## triclinic Br₅KRu (P-1)
r²SCAN+rVV10 results
number of electrons in occupied 3p states per K atom: 6.0
potassium 3p band centre (filled states only, valence band top at zero): -12.79 eV
number of electrons in occupied 4d states per Ru atom: 6.6
ruthenium 4d band centre (filled states only, valence band top at zero): -3.04 eV
number of electrons in occupied 4p states per Br atom: 5.3
bromine 4p band centre (filled states only, valence band top at zero): -2.36 eV

## rhombohedral Cl₈Li₃Np (R-3m)
r²SCAN+rVV10 results
number of electrons in occupied 6d states per Np atom: 2.4
number of electrons in occupied 5f states per Np atom: 3.8
neptunium 5f band centre (filled states only, valence band top at zero): -1.45 eV
number of electrons in occupied 3p states per Cl atom: 5.4
chlorine 3p band centre (filled states only, valence band top at zero): -1.95 eV